Computed values

Within harmonic transition-state theory on optB88-vdW//rev-vdW-DF2, the reaction N2H4* → NH2NH* + H* on Ru(0001) precovered with 9.8 CO per nm² (1.02 nm² cell) (remark: the same calculation in rev-vdW-DF2 missed its lab check on clean surfaces' barriers; any barrier to entering the layer is left out) is found to have a log10 of the reactive sticking probability at 300 °C, assuming no blocking by the layer of 0.0.
A Si atom (in Cl5Si2; bonded to 3 Cl and Si) of the adsorbed product of the step O-H* + Si2Cl6 → O-Si(SiCl3)Cl2* + HCl (SiCl3 = trichlorosilyl) on hydroxylated anatase TiO2(001), with 4.7 terminal OH per nm² (coverage 0.78 per nm²) was studied in PBEsol ΔSCF on r2SCAN+rVV10 geometries (remark: its lab check passed, but had no case like this; the real surface's full reconstruction is left out; the product may have lower forms), where its Si 2p3/2 core-level binding energy (CLBE, from the surface's pre-adsorption vacuum level, aligned to one measured peak) equals 107.91 eV.
An O atom (bonded to 2 In and 1 Ga; 3.49 Å from the defect) at an O vacancy with one H 3.5 Å away (charge -1; as H on metal; the missing O was bonded to 3 In and 1 Ga; the metals nearest to the vacant site are In at 1.6 Å, In at 1.8 Å, In at 2.2 Å, Zn at 3.5 Å and Ga at 3.6 Å) in InGaZnO4 (amorphous) was studied in LAK on r2SCAN geometries (remark: such values missed their lab check; a learned potential made the glass; metals trap two of the electrons, and in HSE06 such forms are almost never as stable as charge +1), where its ¹⁷O NMR quadrupolar coupling parameter C_Q equals 4.74 MHz.
Within r2SCAN+rVV10//rev-vdW-DF2, the reaction Sc(Me-amd)3* → Sc(Me-amd)2* + Me-amd* on Al/Sc-terminated Al3Sc(111) precovered with 6.9 H per nm² (2.03 nm² cell, Me-amd: N,N'-dimethylacetamidinate) (remark: the same calculation in rev-vdW-DF2 missed its lab check on clean surfaces' barriers; the layer rearranges into a higher form than its reference, and a lower one may exist; the search may have missed a lower arrangement of the layer) is found to have a forward barrier Ea,fwd, referenced to the adsorbed reactant of 0.33 eV and an apparent activation energy relative to the gas-phase reactant of -1.66 eV.
the third transition state in the aqueous cleavage of the Si-N bond of Si(OH)2F-NHSiH3 (a cluster model of silicon nitride) by HO2⁻ (keeping its O-O bond) (3 further explicit waters, etchant at 1 mol/L, associative path; at this point: Si-N breaks) was studied in B3LYP-D4/C-PCM, where its d(Si–N) for the bond to the leaving group equals 2.431 Å and its imaginary frequency (absolute value) equals 165 cm^-1.
The Mn(Ga)–P(N) center in alpha-gallium nitride (charge +1, spin 3/2, about Cs symmetry, nucleus: Ga with 4 N at 1.92 to 1.98 Å, 2.89 Å from the atom with the most spin, mean of 2 alike) was studied in DD-PBE0 on HSE06 geometries (remark: the isotropic part lacks core polarization), where its gallium-69 contact hyperfine constant equals 14.8 MHz and its anisotropic part (A∥ − a_iso)/2 of the ⁶⁹Ga hyperfine interaction equals 1.16 MHz.
Mo solute in Ta4N5 [I4/m] (chemical-potential range limited by precipitation of the pure elements or by vacancies forming spontaneously, without other compounds as competing phases) was studied in PBEsol on r2SCAN geometries (remark: not checked against measurements), where its activation energy for interstitial diffusion at equilibrium under Ta-rich conditions, referenced to the most stable site equals 5.34 eV and its activation energy for interstitial diffusion at equilibrium under N-rich conditions, referenced to the most stable site equals 8.07 eV.
Within r²SCAN, the recoil ejection of F from the surface of originally bare monoclinic HfO2(-111) to which HF has been added at 0.8 per nm² (F sitting 0.81 Å below the top atom, 2-fold coordinated to substrate Hf, kicked straight out along the normal, lateral cell area 1.31 nm², 0 K) is found to have a mean F-Hf bond length between it and the substrate before the kick of 2.15 Å, a Bader charge on the kicked F atom before the kick of -0.76 e and a pre-recoil average Bader net charge of the hafnium atoms bonded to it of 2.67 e.
Within r2SCAN with half a core hole, the mean spectrum of 8 random O atoms in a-InGaO (In:Ga = 1:2) (quenched sample no. 7, free of defects, convolved with a 1 eV broadening function, energies calibrated on the observed peak of ZnO) (remark: such values missed their lab check; a learned potential made the glass) is found to have an O K-edge XANES onset energy at σ = 0.25 Mb of 532.50 eV, a normalized first moment of the O K-edge XAS spectrum over 528–548 eV of 539.16 eV, a location of the 1st of 2 maxima in the O K-edge absorption cross-section of 535.1 eV and an O K-edge photoabsorption peak location (no. 2 of 2) of 538.3 eV.
Cadmium impurity on a silicon site at a pure-edge Lomer dislocation in silicon [Fd-3m] (Burgers vector 1/2⟨110⟩, line along ⟨110⟩, glide plane (001), core structure: 5/7 ring, one defect per 15.4 Å of line) was studied in r²SCAN (remark: the crystal between the cell's cores is strongly sheared), where its nearest-neighbour distance of Cd in the bulk, charge state -1 equals 2.48 Å, its Löwdin atomic charge on Cd in the bulk (q = -1) equals 1.28 e and its m_Hirshfeld(Cd) in the bulk, q = -1 equals 0.14 Bohr magnetons.
Within r2SCAN+rVV10, a ferroelectric Pca2_1 ZrO2(001) film sandwiched between W(110) electrodes under short-circuit conditions (10 cation planes thick, bcc W strained to fit the film, abrupt single-domain model, polarization counted from cubic fluorite, at the interface that the polarization points toward) (remark: not checked against measurements) is found to have a number of contacts per unit area between film O and electrode W atoms of 8.8 per nm², a length of the shortest contact between oxygen in the film and tungsten in the electrode of 2.01 Å, a mean contact distance between the film's oxygen and the electrode's tungsten atoms of 2.08 Å, a number of contacts per unit area between film Zr and electrode W atoms of 28.8 per nm², a length of the shortest contact between zirconium in the film and tungsten in the electrode of 2.84 Å and a mean contact distance between the film's zirconium and the electrode's tungsten atoms of 3.26 Å.
Within ωB97X-D3(BJ), the gas-phase reaction Rh(C5H5)(C4H6) + HI → Rh(CH2CHCHCH2)I + C5H6 is found to have a r_Rh–I (new bond in product 1) of 2.53 Å, a MBO of the newly formed Rh–I bond in product 1 of 0.95, a Rh Hirshfeld charge (first product) of 0.28 e, a newly formed H–C bond distance in product 2 of 1.11 Å and a Mayer bond index for the H-C bond formed in the second product of 0.92.
Within PBEsol on HSE06 geometries, Co on Hf's site in HfSiO4 [I41/amd] (charge -3, spin 1, about C2v symmetry, nucleus: O with 1 Si at 1.60 Å, 1 Hf at 2.00 Å and 1 Co at 2.25 Å, 2.25 Å from the atom with the most spin, mean of 2 alike) is found to have an isotropic ¹⁷O HFCC of -10.2 MHz, a ¹⁷O anisotropic hfi parameter (A∥ − a)/2 of -2.64 MHz, a quadrupolar coupling constant χ of oxygen-17 of -3.04 MHz and a spin density integrated over the atom's Voronoi cell of 0.018 electrons.
Within TASK, V_O with 2 added H near the a-SiO2/a-InGaZnO4 interface (5.6 Å deep in a-SiO2, measured from interface 2) (remark: one site in one model; a metastable level in HSE06; the passivant doesn't stay bonded at the defect; includes a wider rearrangement of the stack; an unsure charge correction; its depth differs with its charge; the same calculation in HSE06 missed its lab check) is found to have a Fermi level above the amorphous InGaZnO4 VBM at which charge states +4 and +2 have equal formation energy of 2.12 eV.
Within rev-vdW-DF2, the reaction IrCl(CO)3* + H* → Ir(CO)3* + HCl* on Al/Ir-terminated IrAl(110) precovered with 7.8 H per nm² (1.02 nm² surface supercell) (remark: this method missed its lab check on clean surfaces' barriers; a bond is so stretched that an adsorbate may be little more than its pieces; an adsorbed state may be short-lived; the layer rearranges into a higher form than its reference, and a lower one may exist) is found to have an ETS − EIS, with the reactants adsorbed separately as the initial state of 1.25 eV.
Within ωB97M-V//r2SCAN+rVV10, the reaction Sn* + 4 F* + 4 Ga(NMe2)3(g) → Sn vacancy + Sn(NMe2)4(g) + 4 GaF(NMe2)2(g) at a top Sn atom (originally bonded to 5 O and 1 F) on rutile-structured SnO2(110) after surface fluorination to 9.3 F/nm² (surface unit cell of 1.29 nm²) (remark: r2SCAN+rVV10 missed its lab check on which materials etch; sensitive to the slab's thickness) is found to have an energy of the overall reaction per atom removed of 5.32 eV.
Within optB88-vdW//rev-vdW-DF2, the dissociation of adsorbed SiH3N(CH3)2 into adsorbed SiH2N(CH3)2 and H on the Br-covered, Si-terminated Mo3Si(110) surface (7.4 Br nm⁻²) (1.35 nm² surface supercell) (remark: the same calculation in rev-vdW-DF2 missed its lab check on clean surfaces' barriers; getting through the layer probably has a higher barrier; it binds differently on the clean surface) is found to have a transition-state energy relative to that on the clean surface, both referenced to the gas phase of 2.61 eV.
The reaction O-AlMe2* + H2O → O-AlMe(OH)* + CH4 (co-reactant's ligand exchange; following O-H* + AlMe3 → O-AlMe2* + CH4; the grafted Al is bonded to one O and one OH of the surface) on hydroxylated hexagonal La2O3(0001), with 10.0 OH per nm² (1.20 nm² cell) was studied in transition-state theory on rev-vdW-DF2//r2SCAN+rVV10 (remark: r2SCAN+rVV10 missed its lab check on barriers; a higher saddle may lie on the way; the barrier may be largely the molecule's release from another site), where its log10 of the rate coefficient in s⁻¹ for crossing the barrier out of the adsorbed state at 400 °C equals 5.0.
A Zn atom (bonded to 4 O at 1.93 to 1.99 Å) (the lower in coupling of 2 such) in a-GaZnO (Ga:Zn = 1:5) (defect-free quenched configuration #4) was studied in LAK on r2SCAN geometries (remark: such values missed their lab check; a learned potential made the glass), where its ⁶⁷Zn NQCC (C_Q) equals 14.4 MHz.
the reaction CH3OH* → CH2OH* + H* on Mo(110) precovered with 8.0 O per nm² (1.12 nm² cell) was studied in harmonic transition-state theory on rev-vdW-DF2 (remark: this method missed its lab check on clean surfaces' barriers), where its log10 k_fwd (s⁻¹) at 200 °C equals 1.7, its log10 k_fwd (s⁻¹) at 300 °C equals 3.5, its log10 k_fwd (s⁻¹) at 400 °C equals 4.8 and its log10 kb (s⁻¹ per site, unit coverages) at 300 °C equals 3.1.
HfS2 (P-3m1) with As replacing 5.56% of the S atoms, i.e. 1.7×10²¹ As atoms per cm³ (layered bulk, neutral dopants in a periodic supercell, undoped r2SCAN+rVV10 lattice parameters, without SOC) was studied in r2SCAN on r2SCAN+rVV10 geometries (remark: not checked against measurements; its carriers are neither clearly free nor bound), where its shift of the conduction band minimum on doping, referenced to the host atomic cores equals 0.053 eV, its unfolded spectral weight of the conduction band minimum equals 99 % and its proportion of the CBM wavefunction residing on As equals 1.3 %.
An O atom (neighbours Ga at 2.02 Å (which has 5 O), Ga at 2.02 Å (5 O), In at 2.11 Å (5 O), In at 2.36 Å (6 O); 3.03 Å from the defect) at an O vacancy (charge 0; the missing O was bonded to 2 In and 2 Ga; nearest metals In at 1.8 Å, Ga at 1.8 Å, In at 2.1 Å, Ga at 2.3 Å and Ga at 3.7 Å) in a-InGaO (In:Ga = 2:1) (broadened by 1 eV, energy scale aligned to the experimental peak of ZnO) was studied in r2SCAN with a full core hole (remark: such values missed their lab check; a learned potential made the glass), where its O K-edge XANES onset energy at σ = 0.25 Mb equals 531.70 eV, its normalized first moment of the O K-edge XAS spectrum over 528–548 eV equals 538.59 eV, its location of the 1st of 3 maxima in the O K-edge absorption cross-section equals 533.4 eV, its O K-edge photoabsorption peak location (no. 2 of 3) equals 537.9 eV and its position of the 3rd of 3 oxygen K-edge X-ray absorption peaks equals 540.3 eV.
Within PBEsol on HSE06 geometries, the point defect Ir(Zr) in baddeleyite (zirconia) (net charge +1, spin quantum number 1, approx. C1 local symmetry) (remark: the ground state is unsure) is found to have a total net spin on iridium atoms of 1.10 electrons, a total net spin on oxygen atoms of 0.85 electrons and a total net spin on zirconium atoms of 0.05 electrons.
Within TASK on r2SCAN geometries, Zn2SnO4 (P4122) doped with Ge on 3.12% of the Zn sites (7.7×10²⁰ cm⁻³) (ordered array of neutral impurities, 6 nearest-neighbor O, pure host's r2SCAN lattice, local symmetry 2, spin-orbit coupling neglected) (remark: the same calculation in HSE06 missed its lab check; another form is close in energy, and other methods may prefer it) is found to have a calculated band-gap change ΔEg for jellium electron doping of the pure host to the same carrier concentration of -0.054 eV, an increase in the optical gap ΔEg,opt (undoped host, equal electron density in jellium) of 1.244 eV, an optical effective mass of the undoped host with the same number of electrons added in a jellium background of 0.482 m_0 and an unscreened plasma frequency of the undoped host with the same number of electrons in a jellium background of 2.10 eV.